Simulation summary

DFT-r2SCAN run on tetragonal HfZrMo (I4mm, no. 107) finished: magnitude of the Hf spin magnetic moment with spin-orbit coupling = 0.17 Bohr magnetons, magnitude of the Zr spin magnetic moment with spin-orbit coupling = 0.21 Bohr magnetons, total spin mag. moment incl. SO coupling = 0.69 μB per formula unit
DFT-r2SCAN run on monoclinic MnAu4 (C2/m, no. 12) finished: magnitude of the Mn spin magnetic moment with spin-orbit coupling = 4.29 Bohr magnetons, total spin mag. moment incl. SO coupling = 4.43 μB per formula unit
DFT-r2SCAN run on monoclinic PbCuIrO5 (C2/c, no. 15) finished: magnitude of the Cu spin magnetic moment with spin-orbit coupling = 0.46 Bohr magnetons, magnitude of the Ir spin magnetic moment with spin-orbit coupling = 0.29 Bohr magnetons
DFT-r2SCAN run on orthorhombic Mn2Rh3Ir3 (Pmmm, no. 47) finished: magnitude of the Mn spin magnetic moment with spin-orbit coupling = 3.56 Bohr magnetons
r2SCAN+rVV10 run on rhombohedral PuHCl2 (R3m, no. 160) finished: magnitude of the Pu spin magnetic moment with spin-orbit coupling = 4.09 Bohr magnetons, total spin mag. moment incl. SO coupling = 4.84 μB per formula unit
DFT-r2SCAN run on orthorhombic KMnHfS3 (Cmcm, no. 63) finished: magnitude of the Mn spin magnetic moment with spin-orbit coupling = 3.67 Bohr magnetons, magnitude of the Hf spin magnetic moment with spin-orbit coupling = 0.18 Bohr magnetons, total spin mag. moment incl. SO coupling = 4.00 μB per formula unit
DFT-r2SCAN run on rhombohedral Hf2Fe3Ir (R-3m, no. 166) finished: magnitude of the Hf spin magnetic moment with spin-orbit coupling = 0.39 Bohr magnetons, magnitude of the Fe spin magnetic moment with spin-orbit coupling = 2.66 Bohr magnetons, magnitude of the Ir spin magnetic moment with spin-orbit coupling = 0.40 Bohr magnetons, total spin mag. moment incl. SO coupling = 6.74 μB per formula unit
r2SCAN+U run on tetragonal Tl3Cu2F7 (I4/mmm, no. 139) finished: magnitude of the Cu spin magnetic moment with spin-orbit coupling = 0.79 Bohr magnetons
r2SCAN+U run on orthorhombic Na3NpO4 (Fmmm, no. 69) finished: magnitude of the Np spin magnetic moment with spin-orbit coupling = 1.59 Bohr magnetons
DFT-r2SCAN run on rhombohedral ScZr2Ir4Zn (R-3m, no. 166) finished: magnitude of the Ir spin magnetic moment with spin-orbit coupling = 0.21 Bohr magnetons, total spin mag. moment incl. SO coupling = 0.72 μB per formula unit
DFT-r2SCAN run on tetragonal RhPd12Au3 (P4/mmm, no. 123) finished: magnitude of the Rh spin magnetic moment with spin-orbit coupling = 1.37 Bohr magnetons, total spin mag. moment incl. SO coupling = 4.67 μB per formula unit
DFT-r2SCAN run on monoclinic Cm2Ta2O7Cl2 (C2/m, no. 12) finished: absolute local spin moment on curium including SOC = 6.26 Bohr magnetons